DFT results

A surface W atom (bonded to 10 W, and to F of the adsorbate; level with the adsorbate-free surface's top heavy atom; one of 4 alike) beside intact adsorbed MoF6 on W(110) (clean surface) (adsorbed at an areal density of 0.88/nm²) was studied in r2SCAN on r2SCAN+rVV10 geometries (remark: partly dissociated, with a bond stretched by over 18%; at best metastable, as a reacted form is lower), where its Bader charge of W (ground state) equals 0.23 e, its Bader charge of W (with the core hole, counting its charge) equals -0.32 e and its range of the initial-state W 4f7/2 shifts over the like atoms (highest less lowest) equals 0.19 eV.
W diffusion by exchange with a vacancy in Cu (Fm-3m) (substituting for Cu, as a complex with a vacant Cu site) was studied in DFT (r2SCAN), where its Bader charge of W (in the lowest state) equals 0.61 e, its magnetic moment of W (in the lowest state) equals 0.0 μB, its relaxation volume (in the lowest state) equals 2.0 Å³ and its shortest W-Cu distance (in the lowest state) equals 2.56 Å.
An interstitial H atom in 2H-WS2 (P63/mmc) (2H polytype, at the measured lattice, charge -1, atom: W with 6 S at 2.37 to 2.71 Å, 4.2 Å from the defect) was studied in DFT (r2SCAN), where its Bader charge of W (ground state) equals 1.25 e and its change in the Bader charge of W (from the perfect crystal) equals -0.11 e.
an W atom inserted into amorphous Ta40W35Si25 (relaxed from the largest voids, site-averaged) was studied in DFT (r2SCAN) (remark: a learned potential made the glass), where its Bader charge of W (at rest) equals -0.44 e, its Bader volume of W (at rest) equals 17.5 Å³, its magnetic moment of W (at rest) equals 0.0 μB and its distance from W to its nearest atom (at rest) equals 2.43 Å.
one W atom on free-standing monolayer h-BN with a single B vacancy, at 6% biaxial tension (where it lands) was studied in r2SCAN+rVV10, where its Bader charge of W equals 1.53 e, its Hirshfeld moment of W equals 2.47 μB, its net spin moment equals 3 μB and its shortest W-N distance equals 1.95 Å.
W on Ti's site in amorphous TiSi (mean over sites) was studied in DFT (r2SCAN) (remark: a learned potential made the glass), where its Bader charge of W equals -0.08 e, its Bader volume of W equals 18.4 Å³, its magnetic moment of W equals 0.0 μB and its distance from W to its nearest atom equals 2.52 Å.
Interstitial W (W_i) diffusion in NbC (Fm-3m) was studied in DFT (r2SCAN), where its Bader charge of W (at the transition state) equals 0.92 e, its magnetic moment of W (at the transition state) equals 0.0 μB, its relaxation volume (at the transition state) equals 26.0 Å³, its shortest W-C distance (at the transition state) equals 1.95 Å and its shortest W-Nb distance (at the transition state) equals 2.20 Å.
Within r2SCAN on r2SCAN+rVV10 geometries, a W atom (bonded to 6 C) of intact adsorbed W(CO)6 on pristine NiAl (110) facet (adsorbed at an areal density of 1.08/nm²) (remark: at best metastable, as a reacted form is lower) is found to have a Bader charge of W (ground state) of 1.50 e, a Bader charge of W (with the core hole, counting its charge) of 1.19 e and an adsorbate's gain of Bader electrons with the core hole (which overstates the charge transfer) of 0.93.